Calculated properties

harmonic transition-state theory on rev-vdW-DF2 run on the reaction Ru(C2H5)Cp(CO)2* → Ru(cyclo[CCHCHCHCH])(C2H5)(CO)2* + H* on Ru(10-15) precovered with 8.9 O per nm², 1.69 nm² cell (remark: this method missed its lab check on clean surfaces' barriers; the layer has a lower arrangement that the search missed; the layer rearranges into a higher form than its reference, and a lower one may exist; the search may have missed a lower arrangement of the layer; may be too fast, as any rise to the separated fragments isn't counted) finished: log10(sr) at 300 °C, with sr the reactive sticking coefficient without blocking by the layer = 0.0